RhCr8 (#139), (100) facet; r2SCAN meta-GGA; E_surf 2.28 J/m²
Zn4TeS3 (P-43m), (210) surface; r2SCAN meta-GGA; E_surf 0.70 J/m²
Pd2SnBi (Pmmn), (101) surface; r2SCAN+rVV10; E_surf 1.05 J/m²
LiGe2N3 (#36), (110) facet; r2SCAN meta-GGA; E_surf 1.52 J/m²
In2La4O (#139), (101) facet; DFT (PBEsol) (remark: perhaps lowered by a distortion); E_surf 0.85 J/m²
Sr4V4O11 (C2/m), (110) surface; r2SCAN meta-GGA (remark: perhaps lowered by a distortion); E_surf 1.12 J/m²
Mn2TlCl6 (#162), (11-22) facet; r2SCAN+U+rVV10 (remark: perhaps lowered by a distortion); E_surf 0.33 J/m²
Cd3CaO4 (#44), (100) facet; r2SCAN meta-GGA; E_surf 0.89 J/m²
Ta4CN (#164), (01-11) facet; r2SCAN meta-GGA; E_surf 2.67 J/m²
ReCs3O4 (#121), (001) facet; r2SCAN+rVV10; E_surf 0.45 J/m²
Hg5Se4S (P3m1), (10-10) surface; r2SCAN+rVV10; E_surf 0.27 J/m²
CoNi2Se4 (#8), (40-1) facet; r2SCAN+rVV10; E_surf 0.71 J/m²
Sn2InBr5 (#140), (001) facet; r2SCAN+rVV10; E_surf 0.19 J/m²
Al2NiMn (#123), (110) facet; r2SCAN meta-GGA; E_surf 1.76 J/m²
Tl3VSe4 (I-43m), (411) surface; r2SCAN+rVV10; E_surf 0.34 J/m²
AlYCaSiO6 (#7), (111) facet; r2SCAN meta-GGA (remark: may be polar); E_surf 1.74 J/m²
CdMg2SeS2 (#36), (010) facet; r2SCAN+rVV10; E_surf 0.62 J/m²
BiAcLi (#187), (20-21) facet; r2SCAN+rVV10; E_surf 0.87 J/m²
Mn7Ni9 (I4/mmm), (111) surface; r2SCAN meta-GGA; E_surf 2.17 J/m²
TaRu2 (I4/mmm), (001) surface; r2SCAN+rVV10; E_surf 2.66 J/m²
Ga2SbP (I-42d), (110) surface; r2SCAN meta-GGA; E_surf 0.68 J/m²
TlGaTe2 (I4/mcm), (100) surface; r2SCAN+rVV10; E_surf 0.32 J/m²
In8CoLi2 (#123), (102) facet; r2SCAN meta-GGA; E_surf 0.60 J/m²
ZnCu2SiTeSe3 (#8), (001) facet; r2SCAN+rVV10; E_surf 0.52 J/m²
Sc3ZrO (R3m), (10-17) surface; r2SCAN meta-GGA; E_surf 1.31 J/m²
Ir3MoHf4 (#229), (111) facet; r2SCAN meta-GGA; E_surf 2.50 J/m²
GaTi4C3 MAX phase, (10-12) facet; r2SCAN meta-GGA; E_surf 2.36 J/m²
W5Ta2 (#166), (11-20) facet; r2SCAN meta-GGA; E_surf 3.36 J/m²
trigonal iron thiogallate, (0001) facet; r2SCAN+rVV10; E_surf 0.13 J/m²
AgCuCdGeSe4 (I-4), (001) surface; r2SCAN meta-GGA; E_surf 0.42 J/m²
Mo4Nb (#12), (100) facet; r2SCAN meta-GGA; E_surf 3.08 J/m²
ZrHfO (#14), (012) facet; r2SCAN meta-GGA; E_surf 2.11 J/m²